First-principles data

Task: estimate the PBE0-D3(BJ)//ωB97X-D3(BJ) (ωB97X-V for some structures) result for the bimolecular gas-phase exchange RuOF4 + Al(CH3)3 → RuO(CH3)F3 + Al(CH3)2F (remark: not checked against measurements).
Answer: singlet TS enthalpy relative to isolated reactants (T = 298 K) -32.9 kJ mol⁻¹